Within r2SCAN+rVV10, an F atom (in F5W; bonded to W, and to Si of the surface) of reacted WF6 (split into F5W (on Ge and Si) and F (on Si)) on adsorbate-free (100) surface of Si0.5Ge0.5 with p(2×2)-ordered tilted dimers (areal coverage of 0.82 per square nanometer) (remark: one random arrangement of the alloy; other products may be lower) is found to have a length of the F–W bond of 2.23 Å, a d(F–Si_surf) of 1.73 Å and a height z (z = 0 at the top heavy atom of the adsorbate-free surface) of 0.9 Å.